First-principles data

gaseous InH2(OiPr), name: dihydrido(isopropoxo)indium; r²SCAN-D4//ωB97X-D3(BJ) (remark: not checked against measurements); vertical ionization energy 9.13 eV; adiabatic ionization energy 8.36 eV; vertical electron affinity 0.28 eV; adiabatic electron affinity 0.85 eV; anion vertical detachment energy 1.61 eV
clean TiN(100) surface, reaction Ru(C6H6)(chd) → Ru(chd)* + C6H6* (Ru(C6H6)(chd) = (benzene)(1,3-cyclohexadiene)ruthenium) at a full inhibitor layer of bis(dimethylamino)dimethylsilane (bound by SiMe2(NMe2)2 → SiC4H12N* + C2H6N*; 1.1 per nm²), A = 1.78 nm² per cell; r²SCAN+rVV10 (remark: an unconfirmed saddle); reacting Ru-C distance at the transition state (shortest of 6) 2.64 Å; reacting Ru-C distance at the transition state (longest of 6) 4.37 Å; reacting Ru-N distance at the transition state 2.31 Å; reacting C-Ti distance at the transition state 3.14 Å